1. h-boron nitride (P63/mmc), vacancy–Be defect pair (VN–BeB), at the measured lattice, charge +1, spin 1/2, about Cs symmetry, nucleus: B with 3 N at 1.43 to 1.48 Å, 2.38 Å from the atom with the most spin, mean of 2 alike: hybrid DFT (HSE06) (remark: this charge is never the stable one; in a test radical the isotropic part was over 25% off the all-electron value) principal ¹¹B hyperfine value (smallest in size) 9.10 MHz, principal ¹¹B hyperfine value (middle in size) 9.33 MHz, principal ¹¹B hyperfine value (largest in size) 13.5 MHz, core-polarization part of the isotropic ¹¹B hyperfine coupling -1.10 MHz